Q: What does DFT (r2SCAN) give for Y₂SrS₄ (space group Pnma, No. 62) (at 300 K)?
A: The median free path (heat carriers) is 25 nm, the median speed (heat carriers) is 2.6 km/s and the median lifetime (heat carriers) is 7.8 ps.

Task: estimate the r²SCAN+rVV10 and r²SCAN result for SnCdAsP (space group I2₁2₁2₁, No. 24).
Answer: strongest infrared line 305 cm-1, strongest infrared line's intensity 224 km/mol, total infrared intensity 1088 km/mol and highest polar longitudinal frequency 336 cm-1

Task: estimate the DFT (r2SCAN) result for Na₃NbO₄ (sodium orthoniobate) (space group C2/m, No. 12).
Answer: calculated band gap 4.50 eV

Task: estimate the DFT (r2SCAN) result for Ni₅Sc (space group P6/mmm, No. 191).
Answer: percent change of axes for 1 percent of volume (a) 0.36 and percent change of axes for 1 percent of volume (c) 0.29

Task: estimate the r²SCAN and HSE06 result for NbMgLa₂O₆ (space group P2₁/c, No. 14).
Answer: strongest infrared line 318 cm-1, strongest infrared line's intensity 1695 km/mol, total infrared intensity 9976 km/mol and highest polar longitudinal frequency 677 cm-1

Q: What does r²SCAN+U and HSE06 give for Sr3CaCoO6 (space group R-3c)?
A: The strongest infrared line is 461 cm-1, the strongest infrared line's intensity is 1691 km/mol, the total infrared intensity is 6949 km/mol and the highest polar longitudinal frequency is 592 cm-1.

Task: estimate the r²SCAN+U and HSE06 result for WNiCaSrO₆ (space group Pc, No. 7) (remark: signs depend on the cell's orientation).
Answer: piezoelectric stress coefficient (e31) 0.08 C/m², piezoelectric stress coefficient (e32) -0.18 C/m², piezoelectric stress coefficient (e33) 0.03 C/m² and piezoelectric stress coefficient (e35) -0.08 C/m²

Task: estimate the r²SCAN+U result for Ca3Mo2O7 (space group Cc).
Answer: spontaneous polarisation 13.0 μC/cm² and switching barrier upper bound 22.6 meV/atom

Q: What does DFT (r2SCAN) give for Zr₂Na₅F₁₃ (space group C2/m, No. 12)?
A: The strongest infrared line is 459 cm-1, the strongest infrared line's intensity is 893 km/mol, the total infrared intensity is 4807 km/mol and the highest polar longitudinal frequency is 599 cm-1.

Q: What does r²SCAN+rVV10 give for Rb2CuTaSe4 (space group Fddd) (at 300 K)?
A: The frequency below which heat is carried in 100 nm grains (50%) is 32 cm-1 and the frequency below which heat is carried in 100 nm grains (90%) is 83 cm-1.

Task: estimate the DFT (r2SCAN) result for CdPbSrO₂Br₂ (space group Cm, No. 8).
Answer: rms displacement along one axis at 0 K (Sr) 0.045 Å, rms displacement along one axis at 0 K (Pb) 0.036 Å, rms displacement along one axis at 0 K (Cd) 0.045 Å, rms displacement along one axis at 0 K (O) 0.060 Å and rms displacement along one axis at 0 K (Br) 0.052 Å

Q: What does DFT (r2SCAN) give for CrMg₂CaN₄ (space group Pmn2₁, No. 31) (remark: signs depend on the cell's orientation)?
A: The Pockels coefficient (r33) is 1.83 pm/V, the Pockels coefficient (r13) is -1.12 pm/V, the Pockels coefficient (r51) is -0.77 pm/V, the Pockels coefficient (r23) is -0.11 pm/V and the Pockels coefficient (r42) is 0.02 pm/V.